{"formula": "Br1 Cl3 Mo1", "sg": "C2/m, No. 12", "xc": "HSE06 hybrid DFT", "remark": "doubtful: it includes the strain energy of another functional's geometry", "mixing energy relative to MoBr4 and MoCl4 in the C2/m structure [meV per atom]": -6.808}